According to r²SCAN+U+rVV10, Rb2MoBr2F4 in I4/mmm has a nearest neighbours (Mo–F) of 1.94 Å, a nearest neighbours (Mo–Br) of 2.61 Å and a nearest neighbours (Rb–F) of 2.79 Å.